Simulation summary

| Crystal | Symmetry | System | Functional | Remark | Result |
|---|---|---|---|---|---|
| Ga4TeSeS2 | P3m1 | - | PET-MAD-S 1.6+D3(BJ) (machine-learned potential) | without LO-TO splitting | highest zone-center phonon frequency 334 cm⁻¹ |
| ZrNb2N3 | Immm | under biaxial strain of -2% in the (001) plane | DFT (PBEsol) | - | density of states within about 0.2 eV of the Fermi level 0.348 states/eV per atom; energy relative to the unstrained cell 16.08 meV/atom; mean in-plane stress, positive in tension -11.90 GPa |